Computed values

Calculations on C12H17NO3S (P-1) with r²SCAN+rVV10 yield a n(C 2p) per atom summed over filled states of 2.9, an occupied C 2p band center relative to the valence band maximum of -4.47 eV, a n(H 1s) per atom summed over filled states of 0.7, an occupied H 1s band center relative to the valence band maximum of -4.94 eV, a n(O 2p) per atom summed over filled states of 4.8 and an occupied O 2p band center relative to the valence band maximum of -2.95 eV. With r²SCAN+rVV10, we obtain for Co2TaTe6 (C2/m) a n(Co 3d) per atom summed over filled states of 8.0, a centre of gravity of the occupied Co 3d states with respect to the Fermi energy of -1.94 eV, a n(Ta 5d) per atom summed over filled states of 4.1, a centre of gravity of the occupied Ta 5d states with respect to the Fermi energy of -3.01 eV, a n(Te 5s) per atom summed over filled states of 1.9 and a centre of gravity of the occupied Te 5s states with respect to the Fermi energy of -11.64 eV. With r²SCAN+rVV10, we obtain for molybdenum(IV) sulfide (P-6m2) a n(Mo 4d) per atom summed over filled states of 5.1, an occupied Mo 4d band center relative to the valence band maximum of -3.44 eV, a n(S 3p) per atom summed over filled states of 4.3 and an occupied S 3p band center relative to the valence band maximum of -3.64 eV. Calculations on Sr4AsNTe (Cmcm) with r²SCAN+rVV10 yield a n(Te 5s) per atom summed over filled states of 1.8, an occupied Te 5s band center relative to the valence band maximum of -11.61 eV, a n(Te 5p) per atom summed over filled states of 5.3 and an occupied Te 5p band center relative to the valence band maximum of -3.33 eV. With r²SCAN+U, we obtain for Rb2Co[B6O7(OH)6]2·4H2O (P-1) a n(Rb 4p) per atom summed over filled states of 6.0, an occupied Rb 4p band center relative to the valence band maximum of -8.78 eV, a n(Co 3d) per atom summed over filled states of 7.2, an occupied Co 3d band center relative to the valence band maximum of -1.93 eV, a n(H 1s) per atom summed over filled states of 0.4 and an occupied H 1s band center relative to the valence band maximum of -7.18 eV. With r²SCAN+rVV10, we obtain for C12H13N2O8V (P-1) a n(N 2p) per atom summed over filled states of 3.5, an occupied N 2p band center relative to the valence band maximum of -5.01 eV, a n(H 1s) per atom summed over filled states of 0.6, an occupied H 1s band center relative to the valence band maximum of -5.46 eV, a n(V 3d) per atom summed over filled states of 3.0 and an occupied V 3d band center relative to the valence band maximum of -2.33 eV. Calculations on Mn3 O8 Tl2 (C2/m) with r²SCAN+U yield a n(Tl 6s) per atom summed over filled states of 0.8, a centre of gravity of the occupied Tl 6s states with respect to the Fermi energy of -6.67 eV, a n(Tl 6p) per atom summed over filled states of 0.7, a centre of gravity of the occupied Tl 6p states with respect to the Fermi energy of -4.78 eV, a n(Mn 3d) per atom summed over filled states of 4.9 and a centre of gravity of the occupied Mn 3d states with respect to the Fermi energy of -4.63 eV. Calculations on B2 O6 Pa1 Rb2 (R-3m) with r2SCAN meta-GGA yield a n(Rb 4p) per atom summed over filled states of 5.9, an occupied Rb 4p band center relative to the valence band maximum of -12.70 eV, a n(Pa 6d) per atom summed over filled states of 1.4, an occupied Pa 6d band center relative to the valence band maximum of -6.73 eV, a n(Pa 5f) per atom summed over filled states of 1.8 and an occupied Pa 5f band center relative to the valence band maximum of -2.24 eV. Calculations on La3Ge2 (P4/mbm) with r2SCAN meta-GGA yield a n(Ge 4p) per atom summed over filled states of 2.9 and a centre of gravity of the occupied Ge 4p states with respect to the Fermi energy of -1.87 eV. With r²SCAN+rVV10, we obtain for Nb3 S6 Se2 W1 (Imm2) a n(Nb 4d) per atom summed over filled states of 4.1, a n(W 5d) per atom summed over filled states of 4.8, a n(Se 4p) per atom summed over filled states of 4.2, a centre of gravity of the occupied Se 4p states with respect to the Fermi energy of -2.87 eV, a n(S 3p) per atom summed over filled states of 4.4 and a centre of gravity of the occupied S 3p states with respect to the Fermi energy of -3.34 eV. With r²SCAN+U, we obtain for Bi2 Mn1 O6 Zn1 (P4mm) a n(Mn 3d) per atom summed over filled states of 4.8, an occupied Mn 3d band center relative to the valence band maximum of -4.06 eV, a n(O 2p) per atom summed over filled states of 5.0 and an occupied O 2p band center relative to the valence band maximum of -3.02 eV. Calculations on Ga1 S5 Sb1 Sr2 (Cmc2_1) with r2SCAN meta-GGA yield a n(S 3p) per atom summed over filled states of 4.9 and an occupied S 3p band center relative to the valence band maximum of -2.45 eV. Calculations on Co1 Ta1 Zn2 (P4mm) with r2SCAN meta-GGA yield a n(Ta 5d) per atom summed over filled states of 4.4, a centre of gravity of the occupied Ta 5d states with respect to the Fermi energy of -2.32 eV, a n(Co 3d) per atom summed over filled states of 7.8, a centre of gravity of the occupied Co 3d states with respect to the Fermi energy of -2.34 eV, a n(Zn 3d) per atom summed over filled states of 10 and a centre of gravity of the occupied Zn 3d states with respect to the Fermi energy of -7.55 eV. With r2SCAN meta-GGA, we obtain for Mo2 P3 (P-6m2) a n(Mo 4d) per atom summed over filled states of 5.5, a centre of gravity of the occupied Mo 4d states with respect to the Fermi energy of -3.61 eV, a n(P 3p) per atom summed over filled states of 3.4 and a centre of gravity of the occupied P 3p states with respect to the Fermi energy of -4.79 eV. Calculations on Ge1 Mo5 V6 (Immm) with r2SCAN meta-GGA yield a n(Ge 4p) per atom summed over filled states of 3.1 and a centre of gravity of the occupied Ge 4p states with respect to the Fermi energy of -3.94 eV. With r²SCAN+U, we obtain for Cr1 F5 S1 Zn1 (P1) a n(F 2p) per atom summed over filled states of 5.6 and an occupied F 2p band center relative to the valence band maximum of -4.43 eV.